Calculated properties

Within DFT (r2SCAN), rhombohedral B$_6$AlP$_5$As$_2$ (space group R3m) is found to have a crystal density of 3.562 g/cm³, a mean distance to the closest neighbouring atom of 2.014 Å, an a of 3.298 Å, a lattice parameter c of 58.87 Å and an average nearest-neighbor distance at the 4-coordinate B site of 2.010 Å.
Within DFT (r2SCAN), orthorhombic Ag$_2$GeTe$_3$ (space group Imm2) is found to have a crystal density of 5.917 g/cm³, a mean distance to the closest neighbouring atom of 2.666 Å, an a of 4.462 Å, a unit-cell parameter b of 13.24 Å, a lattice parameter c of 6.378 Å and an average nearest-neighbor distance at the 4-coordinate Ge site of 2.661 Å.
Within DFT (r2SCAN), cubic Ca$_3$Zn intermetallic (space group Pm$\bar{3}$m) is found to have a crystal density of 2.376 g/cm³, a mean distance to the closest neighbouring atom of 3.580 Å, an a of 5.062 Å and an average nearest-neighbor distance at the 12-coordinate Zn site of 3.580 Å. In the lab, Ca3Zn (Re3B type, Cmcm) shows a density of 2.2 g/cm³ (X-ray density, X-ray diffraction).
monoclinic Zr$_6$In$_3$CAs$_2$ (space group Cm) was studied in DFT (r2SCAN), where its crystal density equals 6.838 g/cm³, its mean distance to the closest neighbouring atom equals 2.571 Å, its a equals 6.238 Å, its unit-cell parameter b equals 10.82 Å, its lattice parameter c equals 7.869 Å and its β (conventional cell) equals 105.5 deg.
tetragonal NaPVO$_4$ (space group I$\bar{4}$) was studied in DFT (r2SCAN), where its crystal density equals 2.850 g/cm³, its mean distance to the closest neighbouring atom equals 1.726 Å, its a equals 5.429 Å, its lattice parameter c equals 6.677 Å and its average nearest-neighbor distance at the 4-coordinate P site equals 1.544 Å.
Within rVV10, trigonal Mo$_3$SSe$_5$ (space group P3m1) is found to have a crystal density of 6.368 g/cm³, a mean distance to the closest neighbouring atom of 2.557 Å, an a of 3.337 Å, a lattice parameter c of 19.33 Å and an average nearest-neighbor distance at the 6-coordinate Mo site of 2.566 Å.
Within DFT (r2SCAN), Nowotny–Juza LiZnAs (-1% uniaxial deformation along [110]) is found to have a crystal density of 4.778 g/cm³, a mean distance to the closest neighbouring atom of 2.545 Å, a shortest Li–neighbor distance in the first coordination shell of 2.546 Å, a maximum first-shell bond length around lithium of 2.558 Å and an average transverse strain of 0.184 %. In the lab, unstrained LiZnAs (zincblende, F-43m) shows a density of 4.58 g/cm³.
orthorhombic TiAuInGa intermetallic (space group Pmmm) was studied in DFT (r2SCAN), where its crystal density equals 10.14 g/cm³, its mean distance to the closest neighbouring atom equals 2.863 Å, its mean bond length at the In site for 12-fold coordination equals 2.921 Å and its mean bond length at the Ga site for 12-fold coordination equals 2.921 Å.
tetragonal Mg$_2$NiAu$_4$ intermetallic (space group I4/mmm) was studied in DFT (r2SCAN), where its crystal density equals 12.26 g/cm³, its mean distance to the closest neighbouring atom equals 2.773 Å, its a equals 5.577 Å, its lattice parameter c equals 7.797 Å and its average nearest-neighbor distance at the 12-coordinate Ni site equals 2.778 Å.
Within DFT (r2SCAN), monoclinic Ti$_2$Bi$_5$Se$_{12}$ (titanium bismuth selenide) (space group C2/m) is found to have a crystal density of 6.594 g/cm³, a mean distance to the closest neighbouring atom of 2.703 Å, an a of 16.29 Å, a unit-cell parameter b of 7.426 Å, a lattice parameter c of 9.012 Å and a β (conventional cell) of 105.2 deg.
trigonal Sn$_2$SiC (space group P3m1) was studied in DFT (PBEsol), where its crystal density equals 6.066 g/cm³, its mean distance to the closest neighbouring atom equals 2.315 Å, its a equals 3.264 Å, its lattice parameter c equals 16.47 Å and its first-shell ⟨d⟩ at the Sn site equals 2.822 Å.
cubic HfCo$_3$B (hafnium cobalt boride) (space group Pm$\bar{3}$m) was studied in DFT (r2SCAN), where its crystal density equals 10.89 g/cm³, its mean distance to the closest neighbouring atom equals 2.069 Å, its a equals 3.822 Å and its average nearest-neighbor distance at the 12-coordinate Hf site equals 2.702 Å.
Within DFT (r2SCAN), monoclinic La$_2$S$_3$ (lanthanum sulfide) (space group C2/m) is found to have a crystal density of 3.912 g/cm³, a mean distance to the closest neighbouring atom of 2.863 Å, an a of 7.390 Å, a unit-cell parameter b of 12.74 Å, a lattice parameter c of 7.156 Å and a β (conventional cell) of 109.5 deg. As measured, La2S3 (phase not stated) has a density of 4.92 g/cm³ (293 K).
Within DFT (r2SCAN), tetragonal TaAl$_2$W$_3$ intermetallic (space group P4/mmm) is found to have a crystal density of 13.83 g/cm³, a mean distance to the closest neighbouring atom of 2.734 Å, an a of 3.325 Å, a lattice parameter c of 8.542 Å and an average nearest-neighbor distance at the 8-coordinate Al site of 2.721 Å.
trigonal Mg$_2$HgZn$_3$Te$_6$ (magnesium mercury zinc telluride) (space group P3m1) was studied in DFT (r2SCAN), where its crystal density equals 5.336 g/cm³, its mean distance to the closest neighbouring atom equals 2.699 Å, its a equals 4.448 Å, its lattice parameter c equals 21.99 Å and its average nearest-neighbor distance at the 4-coordinate Te site equals 2.734 Å.
Within DFT (r2SCAN), zinc-blende BeSe (space group F-43m) (+0.8% biaxial strain in the (110) plane) is found to have a crystal density of 4.184 g/cm³, a mean distance to the closest neighbouring atom of 2.241 Å, a shortest Se–neighbor distance in the first coordination shell of 2.241 Å, a maximum first-shell bond length around selenium of 2.252 Å and a strain along the (110) plane normal of -0.358 %. When unstrained BeSe (sphalerite, F-43m) is measured, the density is 4.315 g/cm³.